Computed values

| Compound | Symmetry | Theory | Remark | Result |
|---|---|---|---|---|
| Y<sub>2</sub>AuGe<sub>3</sub> | Fmmm | DFT-r2SCAN | - | electrons per atom (filled shells, Ge 4p) 3.0; band centre from the Fermi level (filled shells, Ge 4p) -4.03 eV |
| CoIrGa<sub>2</sub> | P4/mmm | DFT-r2SCAN | - | formation energy -0.32 eV/atom |
| Ba<sub>2</sub>LaHfO<sub>6</sub> | C2/m | DFT-r2SCAN | - | resistivity times mean free path along worst axis 33.2 ×10⁻¹⁶ Ω m²; spin polarisation of current -100 % |
| Ca<sub>2</sub>Mn<sub>7</sub>P<sub>4</sub> | Pmn2<sub>1</sub> | DFT-r2SCAN | - | magnetic moment 0.00 μB/atom |
| Ni5InAs | P4/mmm | DFT-r2SCAN | - | width of hyperbolic range 0.00 eV; mean interband ε2 from 800 to 2500 nm 62 |
| K6LiFe24S26Cl | Pmm2 | DFT-r2SCAN | - | hole mass (along b) 20 m_e; hole mass (along a) 31 m_e |
| SrIrO<sub>3</sub> | R-3c | DFT-r2SCAN | - | electrons per atom (filled shells, Ir 5d) 6.7; band centre from the Fermi level (filled shells, Ir 5d) -3.77 eV; electrons per atom (filled shells, O 2p) 5.0; band centre from the Fermi level (filled shells, O 2p) -4.27 eV |
| La<sub>3</sub>Pd<sub>4</sub>Sn<sub>4</sub> | Immm | DFT-r2SCAN | - | nearest neighbours (Pd–Sn) 2.63 Å; nearest neighbours (La–Pd) 3.35 Å |
| iodide sodalite (Na<sub>4</sub>Al<sub>3</sub>Si<sub>3</sub>O<sub>12</sub>I) | - | DFT-r2SCAN | - | electrons per atom (filled shells, I 5p) 5.7; band centre from the valence band top (filled shells, I 5p) -0.03 eV |
| La<sub>4</sub>Pt<sub>5</sub>Au<sub>2</sub> | P2/m | DFT-r2SCAN | metallic, and in good metals electrons carry most of the heat | bulk over shear modulus 3.67; longitudinal sound speed 3.19 km/s; transverse sound speed 1.43 km/s; mean sound speed 1.61 km/s; Debye temperature 167 K; minimum lattice thermal conductivity 0.41 W/(m K) |
| Y<sub>2</sub>Zn<sub>3</sub>Ga<sub>4</sub>Al | P-4m2 | DFT-r2SCAN | - | interband ε2 (0.5 eV) 31; interband ε2 (0.75 eV) 42; interband ε2 (1 eV) 37; interband ε2 (1.25 eV) 30; interband ε2 (1.5 eV) 31; interband ε2 (2 eV) 28 |
| Sr<sub>2</sub>MgAg<sub>3</sub>Ga<sub>4</sub> | P-4m2 | DFT-r2SCAN | - | nearest neighbours (Ag–Ga) 2.62 Å; nearest neighbours (Mg–Ga) 2.73 Å; nearest neighbours (Sr–Ag) 3.38 Å |
| NiSiF6·6H2O | R-3 | r2SCAN+U+rVV10 | - | electrons per atom (filled shells, Ni 3d) 8.2; band centre from the valence band top (filled shells, Ni 3d) -1.52 eV; electrons per atom (filled shells, H 1s) 0.3; band centre from the valence band top (filled shells, H 1s) -7.08 eV; electrons per atom (filled shells, Si 3p) 0.6; band centre from the valence band top (filled shells, Si 3p) -5.82 eV |
| Mn<sub>6</sub>NiPt | P4/mmm | DFT-r2SCAN | - | states at the Fermi level per eV per atom of its element (Mn 3d) 0.35; states at the Fermi level per eV per atom of its element (Ni 3d) 0.22; states at the Fermi level per eV per atom of its element (Pt 5d) 0.095 |
| C<sub>10</sub>H<sub>6</sub>N<sub>2</sub>O<sub>6</sub>Re<sub>2</sub> | P2<sub>1</sub>/m | r2SCAN+rVV10 | - | calculated least direct gap 2.11 eV; calculated band gap with spin-orbit coupling 2.05 eV |
| CuInGa<sub>3</sub> | P2<sub>1</sub>/m | DFT-r2SCAN | - | plasma frequency 7.04 eV; rms Fermi velocity 10.4 ×10⁵ m/s; resistivity times mean free path 11.0 ×10⁻¹⁶ Ω m²; lowest plasma frequency 5.82 eV; highest plasma frequency 7.86 eV; resistivity times mean free path along best axis 9.16 ×10⁻¹⁶ Ω m² |
| Ba<sub>5</sub>BiSbO<sub>2</sub> | P4/mmm | r2SCAN+rVV10 | - | quadrupole coupling size (Sb) 78.6 MHz; highest NQR line (Sb) 23.6 MHz; field gradient Vzz (O) -1.04 ×10²¹ V/m²; field gradient's asymmetry (O) 0.00; quadrupole coupling size (O) 0.643 MHz; highest NQR line (O) 0.193 MHz |
| Nb<sub>5</sub>GaSi<sub>2</sub> | I4/mcm | DFT-r2SCAN | - | absorption of a small sphere in water (400 to 700 nm) 12 μm²/μm³; absorption of a small sphere in water (700 to 1350 nm) 4.5 μm²/μm³ |
| Y<sub>6</sub>NiSe<sub>3</sub>S<sub>2</sub> | C2/m | DFT-r2SCAN | - | elastic constant (C46) 13.0 GPa |
| MnInSn<sub>2</sub>S<sub>5</sub> | P2<sub>1</sub> | r2SCAN+rVV10 | - | quadrupole coupling size (In) 82.9 MHz; highest NQR line (In) 13.4 MHz |
| Ba<sub>8</sub>PdPt<sub>2</sub>In | P2/m | DFT-r2SCAN | - | reflectance (450 nm) 23 %; reflectance (550 nm) 55 %; reflectance (633 nm) 60 %; reflectance (650 nm) 60 % |
| NbRuRhIr | Pmmm | DFT-r2SCAN | - | plasma frequency 6.20 eV; rms Fermi velocity 5.60 ×10⁵ m/s; resistivity times mean free path 7.83 ×10⁻¹⁶ Ω m²; lowest plasma frequency 5.72 eV; highest plasma frequency 6.69 eV; resistivity times mean free path along best axis 6.97 ×10⁻¹⁶ Ω m² |
| C<sub>4</sub>H<sub>12</sub>N<sub>2</sub>O<sub>13</sub>Sr<sub>2</sub> | P-1 | r2SCAN+rVV10 | - | elastic constant (C44) 8.2 GPa; elastic constant (C55) 15.1 GPa; elastic constant (C66) 8.9 GPa; elastic constant (C14) -2.7 GPa; elastic constant (C15) 2.8 GPa; elastic constant (C16) 0.5 GPa |
| La<sub>3</sub>YAg<sub>4</sub> | P4/mmm | DFT-r2SCAN | - | states at the Fermi level per eV per atom of its element (La 5d) 1.13; states at the Fermi level per eV per atom of its element (La 4f) 0.12; states at the Fermi level per eV per atom of its element (Y 4d) 0.83; states at the Fermi level per eV per atom of its element (Ag 4d) 0.065 |
| BaNiRh2 | R-3m | DFT-r2SCAN | - | largest spin moment within a sphere 0.67 μB |
| NiPd | Pmma | DFT-HSE06 | - | calculated band gap 0.00 eV |
| C14H14CdO8 | P-1 | r2SCAN+rVV10 | - | electrons per atom (filled shells, Cd 4d) 10; band centre from the valence band top (filled shells, Cd 4d) -7.20 eV; electrons per atom (filled shells, H 1s) 0.6; band centre from the valence band top (filled shells, H 1s) -6.48 eV; electrons per atom (filled shells, C 2p) 2.6; band centre from the valence band top (filled shells, C 2p) -5.41 eV |
| RbAgHgCl<sub>4</sub> | P2<sub>1</sub>/m | r2SCAN+rVV10 | - | electrons per atom (filled shells, Cl 3p) 5.6; band centre from the valence band top (filled shells, Cl 3p) -2.52 eV |
| LiAgHgBr<sub>4</sub> | Imma | r2SCAN+rVV10 | - | electron effective mass 0.27 m_e |
| Gd2OsIrP2O2 | P-4m2 | DFT-r2SCAN | - | resistivity times mean free path along worst axis 997 ×10⁻¹⁶ Ω m² |
| Hf<sub>2</sub>MoIr | Fm-3m | DFT-r2SCAN | - | magnetic moment 0.05 μB/atom |
| CsSrTiBr6 | P1 | r2SCAN+U+rVV10 | - | volume 32.8 Å³/atom |